Simulation summary

| Compound | System | Theory | Remark | Common logarithm of the reaction probability per surface collision from the gas phase at 300 °C, layer blocking not included |
|---|---|---|---|---|
| reaction SiHCl3* → SiHCl2* + Cl* on Si-terminated MnP-type RhSi(011) (axes b < a < c) precovered with 3.8 PF3 per nm² | 1.58 nm² cell | harmonic transition-state theory on RPBE//rev-vdW-DF2 | may be too fast, as any rise to the separated fragments isn't counted | -26.4 |